Simulation summary

optB86b-vdW gives hexagonal MoTi2S4Se2 (P-6m2) (with the lattice vectors of W2MoS4Se2) a computed band gap of 0.00 eV.
LDA gives trigonal CuNb2CS2 (P3m1) ((11-20) in-plane biaxial strain of -0.5%) a computed band gap of 0.00 eV.
HSE06 predicts that tetragonal V3TiC2N2 (I4/mmm) has a computed band gap of 0.00 eV.
SCAN0 predicts that trigonal TiAgKF6 (P312) (with the lattice vectors of KAgZrF6) has a computed band gap of 5.78 eV.
HSE06 gives trigonal Cd2SeS (P3m1) (2/2 superlattice) a computed band gap of 1.69 eV.
LDA predicts that rhombohedral BaB2GeO6 (R-3) (+1.5% axial strain in the [0001] direction) has a computed band gap of 4.18 eV.
PBEsol+SOC predicts that inverse Heusler NiFe2Si has a computed band gap of 0.00 eV.
HSE06 gives GeSe2 (P63mc) (-4.5% biaxial strain in the (0001) plane) a computed band gap of 0.00 eV. Experiment gives unstrained GeSe2 (amorphous, glass) an optical gap of 2.24 eV (approximate).
HSEsol gives tetragonal Mg5Se2Te3 (I-4m2) (-0.8% axial strain in the [001] direction) a computed band gap of 2.95 eV.
r2SCAN gives monoclinic Al2In3SbSe6 (C2/m) (remark: doubtful: the gap is so narrow that the bands may be crossed or inverted) a computed band gap of 0.11 eV.
mBJ predicts that triclinic Tc2As3P5 (P1) has a computed band gap of 0.48 eV.
r2SCAN gives rhombohedral GaSc2YN4 (R3m) a computed band gap of 0.91 eV.